First-principles data

According to PBEsol, La2FeVO6 (space group P4/mmm) has a magnetization M of 0.34 μB/atom. At the PBE level, PtNiCu2 (space group C2/m) (external pressure of 4.5 GPa) shows a total DOS at the Fermi energy of 0.572 states/eV per atom and a mean magnitude of the group velocity on the Fermi surface of 4.697 10⁵ m/s. At the PET-OMat-S (machine-learned potential) level, TiP-type ZrAs shows an elastic tensor component C44 of 105.3 GPa, a ν_VRH of 0.269, a longitudinal sound speed in the polycrystalline material of 5.444 km s⁻¹, an aggregate shear-wave velocity VS of 3.060 km s⁻¹ and an elastic Debye temperature θD of 369.6 K. According to r2SCAN, PdNi3In2 (space group P-6m2) has a calculated energy gap of 0.00 eV. At the LDA level, WSnSe4 (space group P-6m2) shows a DOS within ~0.2 eV of EF of 0.330 states/eV per atom. At the PET-OMat-S (machine-learned potential) level, ordered Al0.6In0.4N (space group R-3m) shows a formation enthalpy of -0.51 eV/atom. At the PBEsol level, In2GeHfO7 (space group Cm) (under biaxial strain of -3% in the (001) plane) shows a first-shell Ge bond distance (max.) of 1.785 Å and a (001) out-of-plane strain of 3.269 %. At the r2SCAN level, Hf2W2AlC3 (space group P-3m1) (under biaxial strain of -1.5% in the (0001) plane) shows a volume of 13.0 A^3/atom. At the r2SCAN level, In4Al2As3Sb3 (space group C2) (lattice fixed to that of In4Ga2As3Sb3) shows a calculated minimum direct band gap of 0.590 eV. According to PET-MAD-S 1.6+D3(BJ) (machine-learned potential), ordered SnS1.5Se0.5 (space group P3m1) (under biaxial strain of +0.5% in the (0001) plane) has a strain-induced change in total energy of 0.522 meV per atom and a mean in-plane stress σ∥ (positive = tensile) of 0.710 GPa. At the r2SCAN level, ordered Ge0.25Si0.75O2 (space group C2/m) shows a static dielectric constant κ of 11.3. At the revTPSS level, 3C-SiC (space group F-43m) (external pressure of 12 GPa) shows a calculated minimum direct band gap of 4.431 eV. In experiments on SiC (3C, F-43m) at ambient pressure, the smallest direct gap is 6.0 eV (298 K). At the r2SCAN level, CaGeCO (space group P3m1) shows a volume of 17.1 A^3/atom. According to PBEsol, CoNi2Cu (space group P2/m) has a d_min(Ni–first shell) of 2.442 Å and a first-shell Ni bond distance (max.) of 2.480 Å. According to PBE, ZrPtGe (space group F-43m) has a static dielectric constant κ of 21.4. According to PBEsol, HfZrNb2O8 (space group Pm) (uniaxial strain ∥ [001]: -0.75%) has a first-shell Nb bond distance (max.) of 2.185 Å and an average transverse strain of 0.262 %. At the SevenNet-0+D3(BJ) (machine-learned potential) level, ordered Hf0.5Zr0.5O2 (space group P-4m2) (under biaxial strain of +0.8% in the (001) plane) shows a volume of 11.4 A^3/atom. According to PET-MAD-S 1.6 (machine-learned potential), SrLa (space group Pm-3m) has a volume of 42.0 A^3/atom. At the PBEsol level, Pb2HgZnS4 (space group Cm) shows a volumetric mass density of 6.679 g/cc, a mean NN distance of 2.505 Å, a lattice constant a of 29.19 Å, a unit-cell parameter b of 4.054 Å, a unit-cell edge length c of 6.918 Å and a conventional unit-cell parameter β of 100.8 deg. According to SCAN, ordered Hf0.8Ti0.2C (space group R-3m) (remark: doubtful: it includes the strain energy of another functional's geometry) has a formation enthalpy of -1.07 eV/atom. According to PBEsol, ordered Al0.2Sc0.8N (space group I4/m) (uniaxial strain ∥ [001]: -0.75%) has an average transverse strain of 0.164 %. According to r2SCANh, ScInAlN3 (space group P3m1) (+1% biaxial strain in the (0001) plane) has a calculated minimum direct band gap of 3.546 eV. At the MS2 level, a sheet of WMoO6 (+1.6% biaxial strain in its plane) (remark: doubtful) shows an E_vac − E_CBM of 6.72 eV. According to PBEsol, WMoNbO9 (space group P4mm) has a volume of 14.2 A^3/atom. At the PBE0@PBE level, SnSi2O6 (space group C222) shows a calculated minimum direct band gap of 5.758 eV. At the PBEsol level, InGa3Al2P6 (space group R3) shows an incompressibility of 81 GPa. According to optB88-vdW, CaBSnN (space group P4/nmm) has a volume of 18.4 A^3/atom. According to PBE+D3(BJ), CuScCl4 (space group P2/m) has a volumetric mass density of 3.115 g/cc, a mean NN distance of 2.477 Å, a lattice constant a of 5.861 Å, a unit-cell parameter b of 3.626 Å, a unit-cell edge length c of 6.299 Å and a conventional unit-cell parameter β of 94.52 deg. At the PET-OMAD-S (machine-learned potential) level, chalcopyrite CuGaTe2 (lattice fixed to that of CuAlTe2) shows a G_Hill of 22.44 GPa, an E_VRH of 58.95 GPa, an elastic tensor component C11 of 71.09 GPa, an elastic tensor component C12 of 43.56 GPa, an elastic tensor component C13 of 43.50 GPa and an elastic tensor component C33 of 70.59 GPa. When unstrained CuGaTe2 (chalcopyrite, I-42d) is measured, the Young's modulus is 60.4 GPa (ultrasound). At the MACE-MPA-0 (machine-learned potential) level, In4P2AsSb (space group P-4m2) (under biaxial strain of -1.5% in the (001) plane) shows a volume of 29.2 A^3/atom. At the PBE level, Ti3GaN4 (space group Pm-3m) shows a formation enthalpy of -1.19 eV/atom. According to SevenNet-0 (machine-learned potential), In6AsSb5 (space group P3m1) has a formation enthalpy of -0.13 eV/atom.